r2SCAN+rVV10 predicts that the etch step (*O)2SiF2 + H2O(g) → (*O)SiF2(OH) + *OH (H2O breaking the Si-O back bond; once the site has reacted with 1 HF) on α-cristobalite SiO2(101) with 4.9 NH2 per nm² (1.63 nm² cell) (remark: the surface is metastable, as it has a lower form) has a highest occupied level of the slab (before the step, relative to vacuum) of -6.10 eV, a lowest unoccupied level of the slab (before the step, relative to vacuum) of -0.73 eV and a change in the cell's outward dipole (with the products adsorbed, from the surface before the step) of -0.21 e Å.
r2SCAN+rVV10 gives the etch step (*Ge)(*Si)(*SiF)GeF + HF(g) → (*Ge)(*SiF)GeF2 + *SiH (HF breaking the Ge-Si back bond) on (100)-oriented Si₀.₅Ge₀.₅ with a 2×1 surface whose dimer atoms each carry one F (at the Ge that starts bonded to F at 1.75, Si at 2.40, Si at 2.47 and Ge at 2.44 Å, whose 2.40 Å bond breaks, 1.22 nm² cell) (remark: its k-points omit Γ, so the gap may be too wide; one random arrangement of the alloy) a highest occupied level of the slab (before the step, relative to vacuum) of -7.05 eV and a lowest unoccupied level of the slab (before the step, relative to vacuum) of -5.64 eV.
r2SCAN+rVV10 predicts that the etch step (*Ge)2(*GeH)Ge(OCH3) + H2O(g) → (*Ge)2Ge(OCH3)(OH) + *GeH2 (H2O breaking the Ge-Ge dimer bond) on Ge(100)-(2×1):H with one H per dimer atom (1.28 nm² cell) (remark: its k-points omit Γ, so the gap may be too wide) has a highest occupied level of the slab (before the step, relative to vacuum) of -5.00 eV and a lowest unoccupied level of the slab (before the step, relative to vacuum) of -3.62 eV.
r2SCAN+rVV10 gives the reaction N-AlEt2* + NH2 → N-AlEt(CH2CH2)* + NH3 (hydrogen abstraction by a radical; following N-H* + AlEt3 → N-AlEt2* + C2H6; the grafted Al is bonded to one N and one NH2 of the surface) on AlN(101̄0) passivated with one NH₂ group per top-layer Al and one H atom per top-layer N (0.93 nm² cell) a highest occupied level of the slab (before the step, relative to vacuum) of -5.56 eV, a lowest unoccupied level of the slab (before the step, relative to vacuum) of -1.38 eV and a change in the cell's outward dipole (at the transition state, from the surface before the step) of 0.14 e Å.
r2SCAN+rVV10 gives the reaction NH2* + H2S → SH* + NH3 (surface group's replacement) on amorphous Si3N4 with 4.3 NH2 and 4.3 NH per nm² (1.16 nm² cell) (remark: its edge-sharing tetrahedra may be unusually reactive; one patch of a glass that a learned potential made) a highest occupied level of the slab (after the step, with any gaseous product gone, relative to vacuum) of -4.92 eV, a lowest unoccupied level of the slab (after the step, with any gaseous product gone, relative to vacuum) of -1.07 eV and a change in the cell's outward dipole (after the step, with any gaseous product gone, from the surface before the step) of -0.27 e Å.